DFT results

compound & space group & method & remark & ΔE_mix vs. P63mc InAs and P63mc GaAs [meV atom⁻¹] \\
\hline
GaInAs2 & P3m1 & PBE+D4 & doubtful: it includes the strain energy of another functional's geometry & 32.83 \\